First-principles data

Formula  Space group  Case  Theory  Remark  Formation energy [eV]
Cd4Zn4S5Te3  P3m1  neutral Zn-on-Te antisite (next to 3 Cd and 1 Zn), 48-atom cell, from the pure elements  HSE06 hybrid DFT  -  2.4
Sb3Se4  R-3m  neutral Se vacancy (6-fold site), 49-atom cell, Se-rich  r²SCAN+D3(BJ)  -  -1.1
MgVRuCo  F-43m  neutral Mg-on-Co antisite defect, 32-atom cell, from the pure elements  DFT (PBEsol)  -  1.5
Cd4Sn5GeO16  P-1  neutral native Ge interstitial, 26-atom cell, from the pure elements  HSE06 hybrid DFT  -  1.2
Ge2Si9C  Cm  neutral Ge-on-Si antisite defect (site 1 of 5), 48-atom cell, from the pure elements  PET-OMAD-S (machine-learned potential)  -  0.2
Sr3NiAg  P-1  neutral vacant Ni site, 30-atom cell, from the pure elements  r²SCAN+rVV10  -  0.4
Sc3IrO6  R-3  neutral vacant Ir site (site 1 of 2), 40-atom cell, from the pure elements  DFT (PBEsol)  doubtful: two programs disagree under PBEsol  1.3
Sc7NiCl12  R-3  neutral Sc vacancy (next to 5 Cl and 1 Ni), 40-atom cell, from the pure elements  DFT (PBEsol)  -  2.1